DFT results

Formula	Space group	Theory	ΔH_mix relative to SrY2O4 (Pnma) and SrSc2O4 (Pnma) [meV per atom]
Sr2Y3ScO8	Pmn21	SevenNet-l3i5 (machine-learned potential)	8.269